Simulation summary

Crystal & Symmetry & System & Functional & Remark & Result \\
\hline
outward diffusion of O at the Al-terminated Al3Ti(110) surface & - & the most weakly bound atom of an adsorbed layer of 10.0 O atoms/nm² (7 per cell), with the others left on the surface, from its most stable site 2.15 to 5 Å deep to that up to 2.15 Å deep & rev-vdW-DF2 & not checked against measurements; the layer reconstructs the surface, and other reconstructions may be lower; not the effective barrier, as the route passes a lower minimum that would trap the atom & E_TS − E_IS without zero-point energy 0.15 eV \\
bixbyite In2O3 & Ia-3 & Ti on In's site next to a vacancy of In, charge -2, on the In site with 6 O at 2.18 Å and the In site with 6 O at 2.13 to 2.23 Å, atom: O with 1 Ti at 1.93 Å and 2 In at 2.09 to 2.12 Å, 1.9 Å from the defect & r2SCAN & - & QTAIM atomic charge of O in the ground state -1.21 e; change in O Bader charge relative to the perfect crystal 0.08 e \\
interstitial H near the interface of orthorhombic HfO2(100) on amorphous SiO2 & - & 6.1 Å into the orthorhombic HfO2 from interface 2, bonded to 1 O at charge +1, bonded to 2 Hf at charge -1 & HISS & one site in one model; shallow levels aren't counted; its depth differs with its charge & lowest-formation-energy charge state at the VBM of orthorhombic HfO2 1 e; stable charge q for E_F at the CBM of orthorhombic HfO2 -1 e \\
gallium zinc oxide (amorphous, 2 Ga per 1 Zn) & - & Ga atom (bonded to 4 O at 1.80 to 1.87 Å), non-defective cell, melt-quench realization 5 & LAK on r²SCAN geometries & such values missed their lab check; a learned potential made the glass & ⁷¹Ga quadrupole coupling constant (C_Q) -14.3 MHz \\
an O vacancy with added H near the interface of HfO2 on Ge(001) & - & 0.4 Å into the amorphous HfO2 from interface 1, the upper (001) face of Ge against HfO2 & r2SCAN & one site in one model; one charge is only metastable; the passivant doesn't stay bonded at the defect; includes a wider rearrangement of the stack; the same calculation in HSE06 missed its lab check & thermodynamic transition level ε(+2/+1) relative to the Ge valence band maximum -0.11 eV; thermodynamic transition level ε(+1/0) relative to the Ge valence band maximum 1.12 eV; thermodynamic transition level ε(+1/-1) relative to the Ge valence band maximum 0.49 eV; thermodynamic transition level ε(0/-1) relative to the Ge valence band maximum -0.14 eV \\
gallium zinc oxide (amorphous, 1 Ga per 2 Zn) & - & O atom (neighbours Zn at 1.89 Å (which has 4 O), Zn at 1.91 Å (4 O), Zn at 2.00 Å (3 O), Zn at 2.04 Å (4 O); 3.69 Å from the defect) at an O vacancy holding one H (charge -1; as H on metal; the missing O was bonded to 1 Ga and 3 Zn; nearest metals Ga at 1.8 Å, Zn at 2.1 Å, Zn at 2.2 Å, Zn at 2.8 Å and Zn at 3.2 Å) & LAK ΔSCF on r²SCAN geometries & not checked against measurements; a learned potential made the glass; metals trap two of the electrons, and in HSE06 such forms are almost never as stable as charge +1; without the cell's charged background, about 0.2 eV higher per unit of positive charge & ΔBE(O 1s) relative to the O mean in the defect-free film -0.14 eV \\
substitutional Ga on the As site near the interface of In0.5Ga0.5As grown pseudomorphically on InP(001) & - & in the In0.5Ga0.5As, 3.8 Å away from interface 1, site bonded to 2 gallium and 2 indium atoms & r2SCAN & one site in one model; one charge is only metastable; the same calculation in HSE06 missed its lab check & +1/0 CTL relative to the In0.5Ga0.5As VBM -0.17 eV; 0/-1 CTL relative to the In0.5Ga0.5As VBM 0.21 eV; -1/-2 CTL relative to the In0.5Ga0.5As VBM 0.55 eV \\
GaF3(01-12) at its sixfold site & - & reaction Ga(OCH3)2* + F* + CH3OH(g) → Ga(OCH3)3* + HF(g) at a top Ga atom (originally bonded to 6 F), 2.01 nm² cell & ωB97M-V//r²SCAN+rVV10 & not checked against measurements; a state may be metastable & ligand-uptake reaction energy 0.32 eV \\
an adlayer of NO on Al-terminated D023-ZrAl3(110) & - & 1.47 nm² cell & r²SCAN+rVV10//rev-vdW-DF2 & not checked against measurements; the surface itself rearranges & average chemisorption or physisorption energy per adsorbate at 8.2 per nm², negative if bound -2.59 eV \\
gas-phase SiF4 + SiCl3 → SiF3 + SiCl3F abstraction transition state & - & doublet pathway & ωB97X-D3(BJ) & - & imaginary frequency ν‡ (absolute value) 171 cm-1; internuclear distance R(Si–Si) of the extra bond between the two reacting species 2.53 Å; MBO(Si–Si) for the extra bond between the two reactants 0.51; q_Hirshfeld (first reactant fragment) -0.11 e; fragment spin population of reactant 1 0.54 \\
wurtzite AlN & P63mc & Hf on Al's site next to interstitial H, charge 0, Cs symmetry, local vibrational mode: the 3rd highest of 3 & RPBE at r²SCAN's lattice & - & harmonic wavenumber ν̃ 1259 cm-1 \\
splitting of the adsorbed amidinate complex Al(N(CH3)2)(Me-amd) into Al(Me-amd) and N(CH3)2 adsorbates on RuAl(110) terminated by aluminum and ruthenium & - & Me-amd: N,N'-dimethylacetamidinate & RPBE//rev-vdW-DF2 & this method puts whole depositions too far uphill & reaction energy with each species adsorbed separately 0.31 eV \\
α-cristobalite SiO2(101) surface with 4.9 single silanol groups/nm² & - & reaction Ga-O-H* + Ti(OMe)4 → Ga-O-Ti(OMe)3* + MeOH (next cycle's ligand exchange; following O-H* + GaMe3 → O-GaMe2* + CH4 and then O-GaMe2* + H2O → O-GaMe(OH)* + CH4 and then O-GaMe(OH)* + H2O → O-Ga(OH)2* + CH4; the grafted Ga is bonded to one O and one OH of the surface), slab area 1.63 nm² per cell & RPBE//r²SCAN+rVV10 & not checked against measurements; includes a rearrangement of the surface; other bonds change too; the reference surface relaxed to a lower form; the starting fragment isn't quite the equation's & energy of adsorption of the unreacted species (exothermic taken as negative) 0.10 eV \\
hydroxylated monoclinic ZrO2(-111), with 4.5 bridging OH per nm² & - & reaction O-H* + Sn(NMe2)4 → O-Sn(NMe2)3* + HNMe2 (first ligand exchange), 1.33 nm² cell & r²SCAN+rVV10 & - & TS bond length of the new H-N bond 1.32 Å; TS bond length of the new Sn-O bond 2.16 Å; TS bond length of the scissile O-H bond 1.20 Å; TS bond length of the scissile Sn-N bond 2.20 Å; TS imaginary frequency (lower bound) 685 cm-1 \\
m-hafnia & - & Sr_Hf–Li_i center, charge 0, spin 1/2, about C1 symmetry, nucleus: Hf with 7 O at 1.96 to 2.26 Å, 2.26 Å from the atom with the most spin & DD-PBE0 on HSE06 geometries & this charge is never the stable one & Voronoi atomic spin population ρ -0.012 electrons \\
rock salt GaN with Mg on 12.5% of the cation sites and Sn on 12.5% of the cation sites & - & stress-free, one quasi-random Ga36Mg6Sn6N48 cell & r2SCAN & the same calculation in r2SCAN+rVV10 missed its lab check & energy relative to the wurtzite-type (B4) structure 677.5 meV per formula unit \\
the reaction HCOOH* → CHOH* + O* on Mo(321) precovered with 5.4 I per nm² & - & 1.11 nm² cell & RPBE//rev-vdW-DF2 & not checked against measurements; the layer rearranges into a higher form than its reference, and a lower one may exist & reaction energy with each species adsorbed separately -0.82 eV \\
exit-channel complex of the protolysis SiH2I2(g) + CH3C(O)OH(g) → SiH2IOC(CH3)(O)(g) + HI(g) & - & multiplicity: singlet & ωB97M-V//ωB97X-D3(BJ) & not checked against measurements & 298 K enthalpy referenced to the isolated reactants -23.1 kJ mol⁻¹ \\
tungsten & Im-3m & Re randomly substituted for W, N_defects/N_sites = 6.0/100, static ions, directional average & r²SCAN + Kubo-Greenwood on PBEsol geometries & spin-orbit coupling, which is left out, would probably raise it & ρ_0 3.3 μΩ cm; residual resistivity per unit defect concentration 0.55 μΩ cm per % of sites \\
monoclinic gallium(III) oxide & - & W_Ga, charge 0, spin 3/2, on the Ga site with 6 O at a mean 2.00 Å, about Cs symmetry, nucleus: O with 2 Ga at 1.82 Å and 1 W at 2.07 Å, 2.07 Å from the atom with the most spin & DD-PBE0 on HSE06 geometries & - & ¹⁷O hyperfine coupling (A_xx + A_yy + A_zz)/3 1.40 MHz; ¹⁷O anisotropic hfi parameter (A∥ − a)/2 -1.84 MHz; ¹⁷O nuclear quadrupole coupling e²Qq/h 6.15 MHz; Voronoi atomic spin population ρ 0.112 electrons \\
Be-doped polar orthorhombic ZrO2 (Pca2₁) with Be on 3.12% of cation sites and charge-compensating vacancies on 1.56% of O sites & - & ε_xx = ε_yy = 0% referred to the polar phase's (111) plane, this phase's own lowest-energy orientation, one SQS realization, Zr31BeO63 & LDA & not checked against measurements & energy difference from the polar Pca2_1 film, E − E_film(Pca2_1) -0.1 meV per formula unit \\
nitrided SiO2/4H-SiC(11-20) & - & C on Si's site (charge 0; 6.8 Å into the 4H-SiC from the interface; nearest its centre are C at 0.0 Å, C at 1.6 Å and C at 1.6 Å) in a stack & PBEsol on HSE06 geometries & atoms' shifts narrowly missed their lab check; one small model of the interface & mean initial-state C 1s core-level shift (CLS) in binding energy due to the defect for 2 atoms at 1.6 Å from its centre 0.75 eV; mean initial-state C 1s core-level shift (CLS) in binding energy due to the defect for 2 atoms at 1.7 Å from its centre 0.73 eV; mean initial-state Si 2p core-level shift (CLS) in binding energy due to the defect for 12 atoms at 3.0 Å from its centre 0.00 eV \\
the aqueous cleavage of the Si-O bond of SiF3-OSi(OH)3 (a cluster model of SiO2) by H2O2 (keeping its O-O bond) & - & 3 further explicit waters, etchant at 1 mol/L, associative path & PBE0-D3(BJ)/SMD//B3LYP-D4 & this method missed its lab check & ΔG(INT3, adduct) vs. separated reactants at 25 °C 48.0 kJ mol⁻¹; TS4 free energy referenced to the infinitely separated reactants (Si–O bond rupture and H transfer, 25 °C) 59.6 kJ mol⁻¹; Gibbs free energy of the product complex relative to the separated reactants at 25 °C 48.0 kJ mol⁻¹ \\
the aqueous cleavage of the Hf-O bond of Hf(OH)3-OY(OH)2(H2O) (a cluster model of doped or mixed HfO2) by HF with H3O⁺ & - & 3 further explicit waters, etchant at 1 mol/L, its parts already together, a path on which the metal first binds the new group & ωB97M-V/SMD//B3LYP-D4 & this method missed its lab check; the metal has fewer neighbors than in many solids, so may react far more easily than its film; the metal may hold too few waters; ωB97M-V's barriers on metals are below measured ones; forms with a further bridge, which can be much lower, were left out & gas-phase electronic term ΔE‡_gas of the Gibbs energy of activation at 25 °C -73.9 kJ mol⁻¹; continuum solvation contribution to the Gibbs energy of activation at 25 °C 129.2 kJ mol⁻¹; zero-point correction to the Gibbs free energy barrier at 25 °C -0.6 kJ mol⁻¹; thermal enthalpy contribution to the Gibbs free energy of activation at 25 °C -0.3 kJ mol⁻¹; entropy term (-TΔS) of the free energy barrier at 25 °C -2.2 kJ mol⁻¹ \\
amorphous HfO2 on amorphous InGaZn4O7 & - & O atom (bonded to 3 Zn at 1.97 to 2.00 Å and 1 In at 2.27 Å; 4.6 Å from the defect's centre; 3.3 Å into the amorphous InGaZn4O7 from the interface) at an O vacancy with added N (charge +1; 0.2 Å into the amorphous HfO2 from the interface) in a stack & PBEsol ΔSCF on HSE06 geometries & atoms' shifts narrowly missed their lab check; one small model of the interface & ΔE_B(O 1s) relative to the same atom in the defect-free system 0.08 eV; initial-state contribution to the O 1s core-level shift relative to the same atom without the defect 0.09 eV; final-state relaxation contribution to the O 1s BE shift vs. the same atom with no defect -0.01 eV \\
initially bare Ge(100), with buckled dimers (p(2×2)), then modified (added Br: 6.3 per nm²) & - & recoil ejection of GeBr from the surface, kick along the outward normal to the group GeBr as a whole, which has 3 Ge-Ge bonds to the surface and whose Ge lies 2.18 Å below the highest atom, 1.28 nm² cell at 0 K & r2SCAN & Bader's method divides the host's own bonds unreliably & net Bader charge of the kicked germanium atom prior to recoil 0.39 e; average QTAIM charge of the Ge atoms directly bonded to it before the impulse 0.13 e \\
V_N–H complex near the Si3N4/polar GaN interface & - & 3.9 Å deep in GaN, interface 1, Ga-face (0001) GaN/Si3N4 & r2SCAN & one site in one model; the passivant doesn't stay bonded at the defect; not checked against measurements & energy gain on capture of a free H atom (positive if bound) without change of the charge state +2 3.37 eV; energy released on binding a free H atom when E_F lies at the top of the GaN valence band 3.28 eV; hydrogen binding energy referenced to the isolated atom (Fermi energy at the center of the GaN bandgap, positive if favorable) 2.10 eV \\
O vacancy in amorphous In-Ga-Sn-Zn oxide (In:Ga:Sn:Zn = 2:1:1:2) & - & mean for 3 oxygen sites, each surrounded by 1 In, 1 Ga and 2 Zn & HSE06 & a learned potential made the glass; not checked against measurements; the RPA puts such levels lower in energy; some of its traps are shallow in r2SCAN, and may ionise in a larger cell & (2+/0) defect level below the bottom of the conduction band -0.64 eV; thermodynamic transition level ε(+2/0) measured downwards from the CBM, after any downhill hop in each charge state -0.88 eV; (+2/0) level depth below E_C, both charge states fixed at one site -0.43 eV \\
Re/1T-ZrS2 monolayer with one upper-face S monovacancy (one Re atom, no substrate) & - & - & HSE06+rVV10 on r²SCAN+rVV10 geometries & the same calculation in r2SCAN+rVV10 missed its lab check & binding energy at the most stable site, relative to the free atom (positive = bound) 5.04 eV; saddle-point energy for permeation relative to the free atom -2.79 eV; energy of the lowest-energy site referenced to the adatom on the pristine sheet -1.01 eV; energy change from an adatom on the pristine sheet to the transition state for crossing the sheet 1.23 eV \\
gallium zinc oxide (amorphous, 1 Ga per 1 Zn) & - & O atom (bonded to 3 Ga; 2.78 Å from the defect) at an O vacancy holding two H (charge +2; as one H on metal and a hydroxyl; the missing O was bonded to 2 Ga and 1 Zn; nearest metals Ga at 1.5 Å, Zn at 2.4 Å, Ga at 2.5 Å, Zn at 3.1 Å and Zn at 3.3 Å) & HSE06 on r²SCAN geometries & such values missed their lab check; a learned potential made the glass & ¹⁷O quadrupole coupling constant (C_Q) 6.24 MHz \\
elementary step Al(C2H5)Cl* → Al(C2H5)* + Cl* on the Al/Cu-terminated η2-CuAl(001) surface, with cell axes ordered b < c < a & - & - & r²SCAN+rVV10//rev-vdW-DF2 & the same calculation in rev-vdW-DF2 missed its lab check & E_TS − E_IS, with the adsorbed reactant as initial state 0.62 eV \\
metal-ferroelectric-metal stack of (111)-oriented Pca2_1 Hf0.5Zr0.5O2 and Ir(111) electrodes at zero bias & - & 6 cation planes thick, ordered alloy, fcc Ir strained to fit the film, abrupt single-domain model, polarization counted from cubic fluorite, with 1/2 N added for each outermost cation at its top interface, polarized away from the top interface, planes counted from the interface that the polarization points away from & r²SCAN+rVV10 & not checked against measurements & average Bader charge of the cations in cation plane 1 2.64 e; average Bader charge of the cations in cation plane 2 2.68 e; average Bader charge of the cations in cation plane 3 2.67 e; average Bader charge of the cations in cation plane 4 2.67 e; average Bader charge of the cations in cation plane 5 2.67 e; average Bader charge of the cations in cation plane 6 2.56 e \\